Pd₄NiCoSn₂ (space group Pmmm, orthorhombic); LDA; density of states within about 0.2 eV of the Fermi level 0.865 states/eV per atom; spin polarisation near the Fermi level -79.34 %; largest spin moment on one atom 1.123 μB
Li₈In (space group I4/mmm, tetragonal); r²SCAN (remark: doubtful: the k-mesh, or the interpolation on it, may be too coarse); density of states within about 0.2 eV of the Fermi level 0.372 states/eV per atom
Cu₂HgGeSeTe₃ (space group Cm, monoclinic); PBEsol+D3; density of states within about 0.2 eV of the Fermi level 0.085 states/eV per atom
Cd₂AuZn₃ (space group R3̄m, rhombohedral); OFR2; density of states within about 0.2 eV of the Fermi level 0.260 states/eV per atom